HSE gives the In–vacancy pair (InSi–VSi) in Si-I (charge -1, spin 1, about D3d symmetry, nucleus: Si with 4 Si at 2.36 to 2.38 Å, 3.94 Å from the atom with the most spin, mean of 6 alike) (remark: the isotropic part lacks core polarization) a smallest-magnitude principal value of the ²⁹Si hyperfine tensor of -4.14 MHz, an intermediate-magnitude principal value of the ²⁹Si hyperfine tensor of -4.25 MHz and a largest-magnitude principal component of A(²⁹Si) of -6.96 MHz.